Calculated properties

Calculations on the (10-11) surface of Ba3Ca4Cl2H12 (space group P-6, hexagonal) with r²SCAN yield a surface energy γ of 0.50 J m-2. Calculations on the (111) surface of A15 Zr3Au (space group Pm-3n) with r²SCAN yield a surface energy γ of 1.86 J m-2.